Within HSE06 ΔSCF on r2SCAN+rVV10 geometries, an O atom (in a molecule with no bond to the surface; bonded to C and Si) of intact adsorbed SiPh(OMe)3 on amorphous SiO2 bearing 4.1 OH groups per square nanometer (areal coverage of 0.69 per square nanometer) (remark: its lab check passed, but had no case like this; one small patch, and a learned potential made the glass; the surface is metastable, as it has a lower form) is found to have an O 1s core-level binding energy (CLBE, from the surface's pre-adsorption vacuum level, aligned to one measured peak) of 537.96 eV and an O 1s binding energy shift relative to the substrate peak of -0.21 eV.
Within r2SCAN ΔSCF on r2SCAN+rVV10 geometries, a surface O atom (bonded to 3 Hf, and to Hf of the adsorbate; 1.1 Å below the adsorbate-free surface's top heavy atom) beside the adsorbed product of the step O-HfI3* + H2O → O-HfI2(OH)* + HI (earlier: HfI4 binds at O-H and loses I as HI) on hydroxylated monoclinic HfO2(-111) surface (2.3 terminal OH/nm², 2.3 bridging OH/nm²) (areal coverage of 0.76 per square nanometer) (remark: its lab check passed, but had no case like this; the product may have lower forms) is found to have an O 1s core-level binding energy (CLBE, from the surface's pre-adsorption vacuum level, aligned to one measured peak) of 535.49 eV, an O 1s binding energy shift relative to the substrate peak of 0.29 eV, an initial-state O 1s chemical shift referenced to the substrate signal of 0.29 eV and a final-state term of ΔEB(O 1s) relative to the substrate peak of 0.00 eV.
An O atom (bonded to W) of intact adsorbed WOF4 on hydroxylated α-Al2O3 (0001) facet with bridge-bonded OH at a surface concentration of 15.3/nm² (areal coverage of 0.73 per square nanometer) was studied in HSE06 ΔSCF on r2SCAN+rVV10 geometries (remark: its lab check passed, but had no case like this; less sure, as electrons probably drifted into a level that the hole pulls down), where its O 1s core-level binding energy (CLBE, from the surface's pre-adsorption vacuum level, aligned to one measured peak) equals 536.87 eV and its O 1s binding energy shift relative to the substrate peak equals 2.71 eV.